Calculations on InNbO4 [P2/c] (+1.5% uniaxial strain along [010]) with GW (G₀W₀@HSE06) yield an onset of strong absorption (10 per μm) of 5.609 eV, a reflectance at 589 nm of 12.81 %, a refractive index at 589 nm of 2.115, an extinction coefficient at 589 nm of 0.000, a refractive index at 193 nm of 3.118 and an extinction coefficient at 193 nm of 1.177. Calculations on Mg3HgTeSe3 [Ima2] with PBEsol+D3(BJ) yield a hole mass (harmonic mean over directions) of 0.421 m_e. With r2SCAN+rVV10, we obtain for Sn2As2Te5 [P3m1] (36% unlike-species pairs, P3m1 ordering) a volume of 29.9 Å³ per atom. Calculations on HfSnS2Se2 [C2/m] with rVV10 yield a density of states within about 0.2 eV of the Fermi level of 0.215 states/eV per atom, a shear modulus (Hill average) of 16.81 GPa, a Young's modulus (Hill average) of 43.42 GPa and a Poisson's ratio (Hill average) of 0.291. With r2SCAN+rVV10, we obtain for WMoTe4 [Amm2] (remark: doubtful) an electron effective mass of 0.53 electron masses. Calculations on Cd2InSbO6 [R3] (under uniaxial strain of +1.5% in the [0001] direction) with r2SCAN meta-GGA yield a volume of 12.7 Å³ per atom. Calculations on CaLaLiIn [P-43m] with r2SCAN meta-GGA yield a volume of 29.7 Å³ per atom. Calculations on Zr3Si3N8 [R3] with PET-OMat-S (machine-learned potential) yield a shear modulus (Hill average) of 73.99 GPa, a Young's modulus (Hill average) of 190.7 GPa, an elastic constant C11 of 218.0 GPa, an elastic constant C12 of 91.68 GPa, an elastic constant C13 of 104.2 GPa and an elastic constant C33 of 352.0 GPa. With rev-vdW-DF2, we obtain for CrS2 [I-42d] a formation energy of -0.45 eV per atom. Calculations on Fe3Co3Mn2 [Fmmm] with RPA@PBEsol (remark: doubtful: it includes the strain energy of another functional's geometry) yield a formation energy of 0.01 eV per atom. With DFT (PBEsol), we obtain for FeCo2InN [P4/mmm] a magnetic moment of 0.62 μB per atom. With r2SCAN meta-GGA, we obtain for ordered In0.5Sc0.5N [P-3m1] a shear modulus (Hill average) of 64.87 GPa, a Young's modulus (Hill average) of 171.4 GPa, an elastic constant C11 of 228.3 GPa, an elastic constant C12 of 155.0 GPa and an elastic constant C13 of 107.0 GPa.